Calculated properties

* BaSrCdPBi (100) (space group Cmc21, #36), t_film = 9.2 Å: HSE valence band maximum below the vacuum level 3.61 eV
* W2TiMoS8 (space group Pmm2, #25), neutral H interstitial, 24-atom supercell, elemental reference states: r2SCAN-L (remark: doubtful: it includes the strain energy of another functional's geometry) E_f -0.08 eV
* Cs2MgCl4 (space group I4/mmm, #139): r²SCAN polycrystalline shear modulus in the Voigt-Reuss-Hill approximation 8.87 GPa, E_Hill 23.34 GPa, single-crystal elastic constant C11 39.39 GPa, single-crystal elastic constant C12 13.09 GPa, single-crystal elastic constant C13 11.49 GPa, single-crystal elastic constant C33 39.05 GPa
* TiRuAl2 (space group F-43m): HSE lattice parameter a 6.091 Å, density ρ 5.965 g cm⁻³, mean nearest-neighbor separation 2.637 Å, average distance between Ru and its 8 nearest neighbours 2.637 Å
* NaAg3HfS4 (space group P-43m, #215), neutral Na monovacancy, 36-atom host supercell: HSE calculated maximum gap around the Fermi energy 2.471 eV, calculated E_gap (HOMO-LUMO) 0.000 eV
* Ni3In (space group Pm-3m, #221), Pd substituting for Ni, substituted fraction x = 1/24: GGA-PBEsol substitution energy -0.35 eV
* PdAgZn2 (space group P4/mmm, #123): HSE (remark: doubtful: it includes the strain energy of another functional's geometry) formation enthalpy -0.36 eV/atom
* OsTlO3 (space group R-3, #148), neutral Tl antisite on the Os site, 40-atom supercell, elemental reference states: GGA-PBEsol E_f 0.62 eV
* MoB3 (molybdenum triboride) (space group R-3m, #166), C substituting for B, substituted fraction x = 1/24: LDA (remark: doubtful: it includes the strain energy of another functional's geometry) substitution energy 1.09 eV
* La2PTe (space group Pmmn, #59): r2SCAN+D4 density of electronic states g(E) within roughly 0.4 eV on either side of the Fermi level 0.392 states/eV per atom
* TiTaNiAl5 (space group P4/mmm, #123), Cd substituting for Al (next to 8 Al and 4 Ta), substituted fraction x = 1/20: SOGGA (remark: doubtful) total magnetic moment per cell 3.467 Bohr magnetons
* B20 nickel monosilicide, Sn substituting for Si, substituted fraction x = 1/16: r2SCAN+SOC density of electronic states g(E) within roughly 0.4 eV on either side of the Fermi level 0.340 states/eV per atom